DFT results

We ran GAM on a Ni-on-Pd substitution (Ni_Pd) (site 3 of 4) in Zr2Pd9Ag (P4/mmm, no. 123) (1 of 18 replaced) and found that its N(E) within ~0.4 eV of E_F is 0.581 states/eV per atom.